Simulation summary

* amorphous InGaZnO4, H atom (neighbours Ga at 1.60 Å (which has 3 O); nearest O at 2.62 and 2.77 Å) at an O vacancy holding one H (charge 0; as H on metal; the missing O was bonded to 1 In, 1 Ga and 1 Zn; nearest metals Ga at 1.8 Å, In at 2.0 Å, Zn at 2.5 Å, Zn at 2.8 Å and Ga at 3.6 Å): LAK on r2SCAN geometries (remark: not checked against measurements; a learned potential made the glass; it may ionize in a larger cell; this form is never the stable one in HSE06) isotropic part of the ¹H hyperfine tensor 110 MHz, smallest-magnitude principal value of the ¹H hyperfine tensor 106 MHz, ¹H HFCC (intermediate-magnitude principal component) 107 MHz, strongest principal hyperfine coupling to the hydrogen-1 nucleus 117 MHz